DFT results

When charge-compensated Al-doped tetragonal Hf$_{0.5}$Zr$_{0.5}$O$_{2}$ (P42/nmc) with Al on 6.25% of cation sites and vacancies on 1.56% of O sites (clamped to the polar phase's (111) plane at -2% biaxial strain, in its own lowest orientation, one quasi-random Hf15Zr15Al2O63 cell) is calculated with HSE06 on r2SCAN+rVV10 geometries (remark: not checked against measurements; the tetragonal cell is distorted, and is tetragonal only on average), the calculated VBM–CBM gap (counting any defect levels) is 5.64 eV.
We ran r2SCAN+rVV10 on a coherent epitaxial Ta layer on clean c-TaN(100) (3 monolayers) (remark: includes a change of the substrate itself; a soft, vacancy-free slab, unlike the real crystal; the slab's layers can slide, which moves energies by 0.2 eV) and found that its E$_{vac}$ − E$_{F}$ is 4.26 eV, its minimum first-layer–substrate N distance is 2.25 Å, its atoms-in-molecules (AIM) charge per atom of the first layer is 0.33 e, its absolute Hirshfeld spin moment per atom of the top layer is 0.00 Bohr magnetons and its top-layer ε$_{d}$ relative to E$_{F}$ is 0.77 eV.
We ran LAK on r2SCAN geometries on a Zn atom (bonded to 5 O at 1.88 to 2.46 Å) in a-InGaZnO$_{4}$ at a low density of 4.75 g/cm³ (defect-free, quenched sample 2) (remark: such values missed their lab check; a learned potential made the glass) and found that its ⁶⁷Zn quadrupolar coupling constant C_Q is -28.7 MHz.
We ran r2SCAN-D4//ωB97X-D3(BJ) on the gas-phase dissociation IrCp(NCMe) → IrCp + MeCN (NCMe: acetonitrile) (remark: not checked against measurements) and found that its bond dissociation energy at 0 K is 2.00 eV.
We ran r2SCAN on r2SCAN+rVV10 geometries on a surface Mo atom (bonded to H and 10 Mo; level with the adsorbate-free surface's top heavy atom; one of 3 alike) beside reacted HCl (split into Cl (on Mo) and H (on Mo)) on clean Mo(110) (coverage 0.89 per nm²) (remark: other products may be lower) and found that its ground-state QTAIM charge of Mo is 0.08 e, its Q$_{Bader}$ of Mo (final state, incl. core-hole charge) is -0.35 e and its spread of the Mo 3d5/2 initial-state shifts across like atoms (highest minus lowest) is 0.08 eV.
We ran GGA-PBEsol on cubic zinc-blende GaN with 50% of the cations substituted by Lu (stress-free, one quasi-random Ga24Lu24N48 cell) (remark: not checked against measurements) and found that its energy relative to the wurtzite-type (B4) structure is 100.1 meV per formula unit.
We ran CCSD(T)//ωB97X-D3(BJ) on F atom elimination from SnF(NH$_{2}$) upon gas-phase electron capture to leave the Sn(NH$_{2}$)⁻ anion (remark: not checked against measurements) and found that its thermodynamic threshold (T = 0 K) is 4.66 eV.
We ran RPBE//rev-vdW-DF2 on the Al(N(CH$_{3}$)$_{2}$)Cl fragment adsorbed on the aluminum-terminated (110) surface of Al$_{3}$Ti (remark: the same calculation in rev-vdW-DF2 missed its lab check) and found that its ΔE$_{f}$ (vs. Al(s), CH$_{4}$(g), NH$_{3}$(g), HCl(g), H$_{2}$(g)) is -0.03 eV.
When the gas-phase dissociative electron attachment e⁻ + MoOCl(OEt) → MoCl(OEt)⁻ + O is calculated with ωB97M-V//ωB97X-D3(BJ) (remark: not checked against measurements), the thermodynamic threshold (T = 0 K) is 5.21 eV.
We ran PW6B95-D3(BJ)//ωB97X-D3(BJ) on the product complex of the gas-phase ligand exchange ZrCl4 + Al(CH3)3 → Zr(CH3)Cl3 + Al(CH3)2Cl (singlet) (remark: not checked against measurements) and found that its enthalpy relative to the separated reactants at 298 K is -78.2 kJ/mol.
We ran transition-state theory on optB88-vdW//r2SCAN+rVV10 on bis(cyclopentadienyl)dimethylhafnium adsorbed on a full inhibitor layer of acetic acid (bound by AcOH → C2H3O2* + ½ H2; 7.4 per nm²) on bare W(110) (1.48 nm² cell, gas at 10 Pa) (remark: not checked against measurements; with estimated vibrations) and found that its log10 θ$_{eq}$ of the intact molecule at 250 °C, neglecting reactions is -8.7.
When the reaction [C4H9O3P]H* + MoCl5 → [C4H9O3P]MoCl4* + HCl at a full inhibitor layer of butylphosphonic acid (bound by BuPO3H2 + OH* → PC4H10O3* + H2O; 3.4 per nm²), less one molecule per cell, on non-crystalline SiO$_{2}$ with 4.1 surface OH groups per square nanometer (1.45 nm² cell, gas at 10 Pa) is calculated with transition-state theory on HSE06-D3(BJ)//r2SCAN+rVV10 (remark: not checked against measurements; a chelated product may be lower; no saddle was found; one patch of a glass that a learned potential made; the products lie above the transition state; the slab has a lower form; with estimated vibrations), the log10 of the site-normalised net rate (s⁻¹) at 250 °C, parallel reactions not considered is 1.5, the log10 of the site-normalised net rate (s⁻¹) at 400 °C, parallel reactions not considered is 3.9 and the log10 of the site-normalised net rate (s⁻¹) at 550 °C, parallel reactions not considered is 3.8.
We ran rev-vdW-DF2 on the reaction 2 Co(CO)3(NO)(g) + 9 AlH(CH3)2(g) → Co2Al9(s) + 2 HCN(g) + 8 CO(g) + 19/2 H2(g) + 14 CH3(g) (remark: this method missed its lab check, putting depositions too far uphill) and found that its ZPE-uncorrected reaction energy (electronic energies only) is 25.86 eV, its Gibbs reaction energy at 200 °C, all gases at 1 bar each is 10.88 eV, its Gibbs reaction energy at 300 °C, all gases at 1 bar each is 8.23 eV and its Gibbs reaction energy at 400 °C, all gases at 1 bar each is 5.61 eV.
We ran LAK + defect scattering theory on an aluminum monovacancy in tetragonal Al$_{4}$Ca in I4/mmm (the 4d Al site) (remark: not checked against measurements; a host atom left its site as it relaxed) and found that its direction-averaged residual resistivity per atomic percent in the dilute limit is 24.3 μΩ cm per at.%.
We ran PW6B95-D3(BJ)//ωB97X-D3(BJ) on the gas-phase ligand exchange SiH3N(CH3)2 + Al(CH3)3 → SiH3CH3 + Al(N(CH3)2)(CH3)2 (remark: not checked against measurements) and found that its enthalpy of reaction at 298 K is -49.8 kJ/mol.
When Ru(acac)2(CO)2 adsorbed on Ru(0001) precovered with 7.5 H per nm² (1.59 nm² cell, acac: acetylacetonate) is calculated with rev-vdW-DF2, the sum of net atomic Bader charges over the adsorbate is -1.03 e, the adsorbate-induced work function change is -1.21 eV and the top harmonic vibrational frequency of the adsorbed species is 3118 cm⁻¹.
We ran harmonic transition-state theory on RPBE//rev-vdW-DF2 on the reaction AlCpCl2* → AlCl2* + (Cp)* on Al/Ir-terminated IrAl(110) and found that its log10(k$_{f}$/s⁻¹) at 200 °C is 6.2, its log10(k$_{f}$/s⁻¹) at 300 °C is 7.7, its log10(k$_{f}$/s⁻¹) at 400 °C is 8.7, its log10 of the reverse rate constant in s⁻¹ at 300 °C, per site at unit coverages is 5.1 and its reactive sticking coefficient at 300 °C (log10) is -0.5.
We ran GGA-PBEsol on Si–vacancy pair on the Ru sublattice in orthorhombic Ru$_{2}$Si in Pnma (remark: the same calculation in r2SCAN missed its lab check on diffusion in compounds) and found that its effective E$_{f}$ of the defect in stoichiometric material at 300 °C is 2.41 eV.
When a freestanding (111)-oriented HfO$_{2}$ thin film 5 cation layers thick, cut from the ferroelectric orthorhombic Pca2_1 phase (polar axis c, with 5 H2O taken up on each face per 45 Å² cell) is calculated with r2SCAN+rVV10 (remark: not checked against measurements), the average M–(μ_2-OH) bond length at the P− surface is 2.14 Å, the mean atoms-in-molecules (AIM) charge of OH shared by 2 cations on the negatively poled face is -0.68 e, the mean Bader charge of H2O bound to no cations (at the polarization's negative face) is 0.01 e, the average length of the bond from H$_{2}$O to its 1 coordinating metal ion at the negative polar termination is 2.22 Å and the mean atoms-in-molecules (AIM) charge of H$_{2}$O linked to 1 cation on the negatively poled face is 0.01 e.
When an F atom (bonded to C; one of 6 alike) of intact adsorbed hexafluoroacetylacetone (enol) on clean Cu(111) (coverage 1.14 per nm²) is calculated with r2SCAN ΔSCF on r2SCAN+rVV10 geometries (remark: its lab check passed, but had no case like this), the F 1s binding energy (referenced to the Fermi level, calibrated to one measured line) is 687.34 eV.
When polar o-HfO$_{2}$ co-doped on the cation sublattice with Sc (3.12%) and Nb (3.12%) (stress-free, one quasi-random Hf30ScNbO64 cell, lowest unconstrained path found for polarization reversal in 32 formula units) is calculated with r2SCAN+rVV10, the V‡ per cation site is 32.77 Å3 and the calculated VBM–CBM gap (at the transition state) is 3.65 eV.
When the gas-phase dissociation SiHMeCl2 → SiHMeCl + Cl is calculated with r2SCAN-D4//ωB97X-D3(BJ) (remark: not checked against measurements), the bond dissociation energy at 0 K is 4.73 eV.
When a ruthenium-for-aluminum substitution in CuAu-I GaAlAs$_{2}$ (an ordered alloy) is calculated with r2SCAN with HSE06 band edges (remark: less sure for a partly filled d or f shell), the trap level E$_{t}$ − E$_{v}$ (+/0) is 0.91 eV, the donor ionization energy (+/0) is 0.93 eV, the acceptor ionization energy (0/-) is 1.36 eV and the trap depth E$_{c}$ − E$_{t}$ (0/-) is 0.49 eV.
We ran optB88-vdW//rev-vdW-DF2 on Mo(NH3)(CO)2* → Mo(CO)2* + NH3* on the Mo/N-terminated β-Mo2N(001) surface (remark: the same calculation in rev-vdW-DF2 missed its lab check; the surface itself rearranges) and found that its barrier height from the adsorbed reactant to the transition state is 1.29 eV.
When Nb in place of Ti at the 180° domain wall on (100) in tetragonal PbTiO3 (with a and b clamped to SrTiO3, charge +1, defect at (0.5, 0.5, 0.5) of the non-polar parent's cell, one defect per 65 Å² of wall, wall moving held flat) is calculated with HSE06 on r2SCAN+rVV10 geometries (remark: not checked against measurements; uncorrected for its images' field, which can attract the wall; may not be converged with the cell's length), the E$_{a}$ for the wall step through the defect, easier direction is 0.404 eV, the migration barrier for the domain-wall step through the defect, harder direction is 0.405 eV, the overall migration barrier of the domain wall past the defect in the easier direction is 0.435 eV and the largest overall uphill energy for the domain wall to get past the defect, harder of the two directions is 0.436 eV.
When the gas-phase abstraction MoO2Br2 + SiH3 → MoO2Br + SiH3Br is calculated with ωB97X-D3(BJ), the Mo Hirshfeld charge (first product) is 0.83 e, the new Si–Br bond length in the second product is 2.21 Å, the second-product Mayer bond order for the newly created Si–Br bond is 1.13 and the q$_{Hirshfeld}$(Si) in product 2 is 0.31 e.
We ran r2SCAN on r2SCAN+rVV10 geometries on an N atom (bonded to 2 C and Hf, and to Zr of the surface; one of 2 alike) of intact adsorbed Hf(NEtMe)4 on clean monoclinic ZrO$_{2}$($\bar{1}$11) surface (coverage 0.75 per nm²) and found that its ground-state QTAIM charge of N is -1.30 e, its Q$_{Bader}$ of N (final state, incl. core-hole charge) is -1.22 e, its ΔN$_{Bader}$ of the adsorbate (core-hole state minus ground state, overestimates charge transfer) is 0.22 and its spread of the N 1s initial-state shifts across like atoms (highest minus lowest) is 0.30 eV.
We ran detailed balance with unit sticking on rev-vdW-DF2 on AlClF$_{2}$ on the Al-terminated (110) surface of Al$_{3}$Ta (remark: this method missed its lab check on binding energies) and found that its base-10 logarithm of the desorption rate constant in s⁻¹ at 200 °C is -8.0, its base-10 logarithm of the desorption rate constant in s⁻¹ at 300 °C is -3.6 and its base-10 logarithm of the desorption rate constant in s⁻¹ at 400 °C is -0.6.
When an O atom (neighbours Zn at 2.07 Å (which has 4 O), In at 2.08 Å (5 O), In at 2.11 Å (6 O), Zn at 2.21 Å (5 O); 2.52 Å from the defect) at interstitial H (charge 0; as H on metal; nearest metals Zn at 1.7 Å, Zn at 1.8 Å, Zn at 2.9 Å, In at 3.1 Å and Zn at 3.2 Å) in non-crystalline In-Zn oxide of metal composition In:Zn = 1:2 is calculated with LAK on r2SCAN geometries (remark: a learned potential made the glass; this form is never the stable one in HSE06), the integrated s spin density within the atom's PAW sphere is 0.005 electrons and the p-orbital spin population in the atom's PAW sphere is 0.089 electrons.
We ran r2SCAN+rVV10 on the etch step (*N)2(*NH)SiF + CHF3(g) → (*N)2SiF2 + *NH(CHF2) (CHF3 breaking the Si-N back bond (to *NH)) on NH$_{2}$/NH-terminated β-Si$_{3}$N$_{4}$(0001) (6.0 and 6.0 nm⁻², respectively) (1.50 nm² cell) and found that its difference in zero-point energy between the transition state and the adsorbed state (TS minus adsorbed) is -0.04 eV, its ZPE(TS) − ZPE(separated reactants) is -0.01 eV, its ΔZPE_ads (before reaction) is 0.03 eV and its ΔE$_{ZPE}$ for the reaction, from isolated reactants to product is 0.01 eV.
We ran rev-vdW-DF2 on r2SCAN+rVV10 geometries on one Fe atom on substrate-free monolayer 1H-WS$_{2}$ with an isolated O_S point defect in the top S sublayer (remark: not checked against measurements; assumes that the spin changes freely) and found that its top-to-bottom penetration barrier (E$_{b}$) from the as-landed adsorbed state is 2.77 eV and its bottom-to-top penetration barrier (E$_{b}$) from the as-landed adsorbed state is 3.25 eV.
When Pca2₁ Hf$_{0.5}$Zr$_{0.5}$O$_{2}$ with 9.38% Ce on the cation sites (stress-free, one quasi-random Zr15Hf14Ce3O64 cell, uniform polarization reversal through the tetragonal structure) is calculated with r2SCAN+rVV10, the V‡ per cation site is 34.24 Å3 and the calculated VBM–CBM gap (at the transition state) is 2.51 eV.